1. Se$_3$Y$_2$ in P$\bar{3}$m1: LDA+SOC second-order elastic constant C$_{33}$ 75.20 GPa, second-order elastic constant C$_{44}$ 41.26 GPa, Poisson's ratio from the Hill-averaged bulk and shear moduli 0.385, speed of sound (longitudinal, polycrystalline) 3.966 km s⁻¹, speed of sound (shear waves, polycrystal) 1.716 km s⁻¹, Debye temperature Θ$_D$ from the average sound velocity 197.3 K
2. Cs$_3$FO$_4$Se in I4/mcm: r2SCAN second-order elastic constant C$_{33}$ 45.23 GPa, second-order elastic constant C$_{44}$ 16.46 GPa, Poisson's ratio from the Hill-averaged bulk and shear moduli 0.281, speed of sound (longitudinal, polycrystalline) 3.098 km s⁻¹, speed of sound (shear waves, polycrystal) 1.710 km s⁻¹, Debye temperature Θ$_D$ from the average sound velocity 201.0 K
3. BiPbRb in P6$_3$mc, constrained to the RbSnBi lattice: PBEsol second-order elastic constant C$_{33}$ 29.46 GPa, second-order elastic constant C$_{44}$ 12.62 GPa, Poisson's ratio from the Hill-averaged bulk and shear moduli 0.289, speed of sound (longitudinal, polycrystalline) 2.303 km s⁻¹, speed of sound (shear waves, polycrystal) 1.254 km s⁻¹, Debye temperature Θ$_D$ from the average sound velocity 121.9 K
4. GeAs4S7 in P-3m1: rev-vdW-DF2 second-order elastic constant C$_{33}$ 45.68 GPa, second-order elastic constant C$_{44}$ 23.59 GPa, Poisson's ratio from the Hill-averaged bulk and shear moduli 0.223